DFT results

r²SCAN run on Mg8PtSi2 (C2/m) finished: product of resistivity and electron mean free path along the least favourable axis = 36.2 ×10⁻¹⁶ Ω m²
r²SCAN run on tetragonal YbNi4As2 (P4_2/mnm) finished: product of resistivity and electron mean free path along the least favourable axis = 15.4 ×10⁻¹⁶ Ω m²
r²SCAN run on monoclinic Y3Ni2Cu4 (C2/m) finished: product of resistivity and electron mean free path along the least favourable axis = 16.4 ×10⁻¹⁶ Ω m²
r²SCAN run on tetragonal AgSn5As4 (I4/mmm) finished: product of resistivity and electron mean free path along the least favourable axis = 27.1 ×10⁻¹⁶ Ω m²
r²SCAN run on orthorhombic Zr2GaAl5 (Pbam) finished: product of resistivity and electron mean free path along the least favourable axis = 11.4 ×10⁻¹⁶ Ω m²
r²SCAN run on rhombohedral Zr3Fe8Ge (R3m) finished: product of resistivity and electron mean free path along the least favourable axis = 35.5 ×10⁻¹⁶ Ω m², degree of spin polarization of the current = 6 %
r²SCAN run on tetragonal ZrTi3Ir4 (P4/mmm) finished: product of resistivity and electron mean free path along the least favourable axis = 19.5 ×10⁻¹⁶ Ω m²
r²SCAN run on TmMn6Ge6 (P6/mmm) finished: product of resistivity and electron mean free path along the least favourable axis = 94.0 ×10⁻¹⁶ Ω m²
r²SCAN run on monoclinic RuAu3Zn6 (P2_1/m) finished: product of resistivity and electron mean free path along the least favourable axis = 29.1 ×10⁻¹⁶ Ω m²
r²SCAN run on hexagonal ReTc2N (P-6m2) finished: product of resistivity and electron mean free path along the least favourable axis = 10.8 ×10⁻¹⁶ Ω m²
r²SCAN run on TiCrB2 (Amm2) finished: product of resistivity and electron mean free path along the least favourable axis = 43.4 ×10⁻¹⁶ Ω m²
r²SCAN+rVV10 run on tetragonal Sr2Sc2Bi2As (I4/mmm) finished: product of resistivity and electron mean free path along the least favourable axis = 129 ×10⁻¹⁶ Ω m²
r²SCAN run on rhombohedral NiCrTe3 (R-3) finished: product of resistivity and electron mean free path along the least favourable axis = 36.2 ×10⁻¹⁶ Ω m², degree of spin polarization of the current = 68 %
r²SCAN run on Fe3Co4Rh (P4/mmm) finished: product of resistivity and electron mean free path along the least favourable axis = 9.30 ×10⁻¹⁶ Ω m², degree of spin polarization of the current = 60 %
r²SCAN run on Sr2MgIn (Cmcm) finished: product of resistivity and electron mean free path along the least favourable axis = 39.0 ×10⁻¹⁶ Ω m², degree of spin polarization of the current = 36 %
r²SCAN run on tetragonal In3Ga12Sn (P4/mmm) finished: product of resistivity and electron mean free path along the least favourable axis = 13.1 ×10⁻¹⁶ Ω m²